At the PBE+D3(BJ) level, trigonal ordered AlTe0.5Se0.25S0.25 [P3m1] (remark: without LO-TO splitting) shows a highest optical phonon frequency at Γ of 452 cm^-1.

At the GFN1-xTB (tight binding) level, trigonal ordered W0.5Mo0.5SSe [P3m1] (+1% biaxial strain in the (0001) plane) (remark: without LO-TO splitting) shows a highest optical phonon frequency at Γ of 414 cm^-1.